Simulation summary

[rev-vdW-DF2] CH3Cl* on Mo(110) (remark: this method missed its lab check on binding energies): adsorption free energy in the harmonic approximation at 200 °C and 10 Pa = 0.41 eV, adsorption free energy in the harmonic approximation at 300 °C and 10 Pa = 0.63 eV, adsorption free energy in the harmonic approximation at 400 °C and 10 Pa = 0.85 eV
[optB88-vdW//rev-vdW-DF2] (CH3)3CNH2* on Ir(111) (remark: the same calculation in rev-vdW-DF2 missed its lab check on binding energies): adsorption free energy in the harmonic approximation at 200 °C and 10 Pa = -0.26 eV, adsorption free energy in the harmonic approximation at 300 °C and 10 Pa = 0.01 eV, adsorption free energy in the harmonic approximation at 400 °C and 10 Pa = 0.27 eV
[rev-vdW-DF2] SiI3CH2CHCH2 adsorbate on a Ni/Si-terminated NiSi(010) slab (bulk axes b < a < c) (remark: this method missed its lab check on binding energies): adsorption free energy in the harmonic approximation at 200 °C and 10 Pa = -0.75 eV, adsorption free energy in the harmonic approximation at 300 °C and 10 Pa = -0.41 eV, adsorption free energy in the harmonic approximation at 400 °C and 10 Pa = -0.08 eV
[r2SCAN+rVV10//rev-vdW-DF2] AlH(CH3)2 on the mixed aluminum/iridium-terminated IrAl (110) surface (remark: the same calculation in rev-vdW-DF2 missed its lab check on binding energies; a bond is so stretched that an adsorbate may be little more than its pieces): adsorption free energy in the harmonic approximation at 200 °C and 10 Pa = -1.94 eV, adsorption free energy in the harmonic approximation at 300 °C and 10 Pa = -1.68 eV, adsorption free energy in the harmonic approximation at 400 °C and 10 Pa = -1.43 eV
[optB88-vdW//rev-vdW-DF2] CH2CO* on Ru(0001) (remark: the same calculation in rev-vdW-DF2 missed its lab check on binding energies): adsorption free energy in the harmonic approximation at 200 °C and 10 Pa = -0.66 eV, adsorption free energy in the harmonic approximation at 300 °C and 10 Pa = -0.39 eV, adsorption free energy in the harmonic approximation at 400 °C and 10 Pa = -0.12 eV
[RPBE//rev-vdW-DF2] MoOBr4(ads) on Mo3Si(110) with Si termination (remark: the same calculation in rev-vdW-DF2 missed its lab check on binding energies): adsorption free energy in the harmonic approximation at 200 °C and 10 Pa = -0.44 eV, adsorption free energy in the harmonic approximation at 300 °C and 10 Pa = -0.15 eV, adsorption free energy in the harmonic approximation at 400 °C and 10 Pa = 0.13 eV
[rev-vdW-DF2] SiCl3F(ads) on NiSi2(111) with Si termination (remark: this method missed its lab check on binding energies): adsorption free energy in the harmonic approximation at 200 °C and 10 Pa = 0.82 eV, adsorption free energy in the harmonic approximation at 300 °C and 10 Pa = 1.06 eV, adsorption free energy in the harmonic approximation at 400 °C and 10 Pa = 1.29 eV
[RPBE//rev-vdW-DF2] EtCpH adsorbed on the Rh(211) surface, EtCpH: 1-ethylcyclopentadiene (remark: the same calculation in rev-vdW-DF2 missed its lab check on binding energies): adsorption free energy in the harmonic approximation at 200 °C and 10 Pa = 0.12 eV, adsorption free energy in the harmonic approximation at 300 °C and 10 Pa = 0.41 eV, adsorption free energy in the harmonic approximation at 400 °C and 10 Pa = 0.70 eV
[optB88-vdW//rev-vdW-DF2] PH3 adsorbed on Si-terminated tetragonal MoSi2(112) (remark: the same calculation in rev-vdW-DF2 missed its lab check on binding energies): adsorption free energy in the harmonic approximation at 200 °C and 10 Pa = 0.52 eV, adsorption free energy in the harmonic approximation at 300 °C and 10 Pa = 0.73 eV, adsorption free energy in the harmonic approximation at 400 °C and 10 Pa = 0.95 eV
[optB88-vdW//rev-vdW-DF2] SiH2F2–TiSi2(131) adsorption system (Strukturbericht C54 substrate, Si/Ti termination, Miller indices in the a < b < c setting) (remark: the same calculation in rev-vdW-DF2 missed its lab check on binding energies; some starts fell apart, so it may be short-lived): adsorption free energy in the harmonic approximation at 200 °C and 10 Pa = 0.05 eV, adsorption free energy in the harmonic approximation at 300 °C and 10 Pa = 0.31 eV, adsorption free energy in the harmonic approximation at 400 °C and 10 Pa = 0.56 eV
[rev-vdW-DF2] TiF4 on Al-terminated γ-TiAl(110) (remark: this method missed its lab check on binding energies): adsorption free energy in the harmonic approximation at 200 °C and 10 Pa = -1.14 eV, adsorption free energy in the harmonic approximation at 300 °C and 10 Pa = -0.87 eV, adsorption free energy in the harmonic approximation at 400 °C and 10 Pa = -0.59 eV
[RPBE//rev-vdW-DF2] CO* on W(110) (remark: the same calculation in rev-vdW-DF2 missed its lab check on binding energies): adsorption free energy in the harmonic approximation at 200 °C and 10 Pa = -0.34 eV, adsorption free energy in the harmonic approximation at 300 °C and 10 Pa = -0.10 eV, adsorption free energy in the harmonic approximation at 400 °C and 10 Pa = 0.13 eV
[rev-vdW-DF2] CH3CCH on the mixed aluminum/scandium-terminated Al3Sc (111) surface (remark: this method missed its lab check on binding energies): adsorption free energy in the harmonic approximation at 200 °C and 10 Pa = -0.94 eV, adsorption free energy in the harmonic approximation at 300 °C and 10 Pa = -0.68 eV, adsorption free energy in the harmonic approximation at 400 °C and 10 Pa = -0.43 eV
[optB88-vdW//rev-vdW-DF2] adsorbed Al(acac)(CH3)2 on nickel (111), acac: acetylacetonate (remark: the same calculation in rev-vdW-DF2 missed its lab check on binding energies; some starts fell apart, so it may be short-lived): adsorption free energy in the harmonic approximation at 200 °C and 10 Pa = 0.17 eV, adsorption free energy in the harmonic approximation at 300 °C and 10 Pa = 0.50 eV, adsorption free energy in the harmonic approximation at 400 °C and 10 Pa = 0.82 eV
[r2SCAN+rVV10//rev-vdW-DF2] Al(CH3CH(CH2)CH3)2(Me-amd) adsorbed on Al-terminated θ-CuAl2(001), Me-amd: N,N'-dimethylacetamidinate (remark: the same calculation in rev-vdW-DF2 missed its lab check on binding energies): adsorption free energy in the harmonic approximation at 200 °C and 10 Pa = -0.34 eV, adsorption free energy in the harmonic approximation at 300 °C and 10 Pa = 0.03 eV, adsorption free energy in the harmonic approximation at 400 °C and 10 Pa = 0.39 eV